DFT results

* CaPbMo₂O₈ (I-4): AM05 (remark: doubtful: it includes the strain energy of another functional's geometry) energy of mixing from CaMoO4 and PbMoO4 in the I41/a structure 8.908 meV/atom